HSE06 ΔSCF on r2SCAN+rVV10 geometries gives a C atom (in C10H16, which has no bond to the surface; bonded to 3 H and C; one of 5 alike) of reacted Sr(C5Me5)2 (split into C10H15Sr (on O) and C10H16 (with H from the slab, with no bond to the surface)) on α-cristobalite SiO2(101) with 4.9 single silanols per nm² (coverage 0.61 per nm²) (remark: not checked against measurements; other products may be lower) a core-level C 1s binding-energy shift (relative to C bonded to 3 H and C in gaseous Sr(C5Me5)2) of 0.12 eV.